EAM (force field) run on tetragonal Fe₆PtNi (P4/mmm, no. 123) (remark: doubtful: it relaxed to a cell whose proportions differ from the given one's by over 8%) finished: bulk modulus = 193 GPa
DFT (LDA) run on trigonal ScGe₂SbSe₅ (P3m1, no. 156) finished: bulk modulus = 54 GPa
PET-OMat-S (machine-learned potential) run on monoclinic TiVO₄ (Pc, no. 7) finished: bulk modulus = 172 GPa
MACE-MPA-0+D3(BJ) (machine-learned potential) run on monoclinic Y₂Sc₃N₅ (C2/m, no. 12) finished: bulk modulus = 190 GPa
MACE-MPA-0 (machine-learned potential) run on tetragonal K₃Re₂OBr₁₀ (I4/mmm, no. 139) finished: bulk modulus = 14 GPa
SevenNet-l3i5 (machine-learned potential) run on rhombohedral BaSrNI (R3m, no. 160) finished: bulk modulus = 36 GPa
PET-OMat-S (machine-learned potential) run on cubic Fe₂ZrO₄ (Fd3̄m, no. 227) finished: bulk modulus = 142 GPa
DFT-PBEsol run on cubic Rb₂PbCl₆ (Fm3̄m, no. 225) finished: bulk modulus = 13 GPa